First-principles data

r2SCAN ΔSCF on r2SCAN+rVV10 geometries predicts that an Ir atom (in C10H14IrO4; bonded to 3 O, and to 3 O of the surface) of the adsorbed product of the step O-H* + Ir(acac)3 → O-Ir(acac)2* + Hacac on surface-hydroxylated (0001) α-Al2O3 (areal density of bridging OH = 15.3 nm⁻²) (coverage 0.73 per nm²) (remark: not checked against measurements; the product may have lower forms; less sure for a transition metal in a compound) has a core-level Ir 4f7/2 binding-energy shift (relative to Ir bonded to 6 O in gaseous Ir(acac)3) of -1.08 eV and an initial-state part of the Ir 4f7/2 shift (relative to Ir bonded to 6 O in gaseous Ir(acac)3) of -0.52 eV.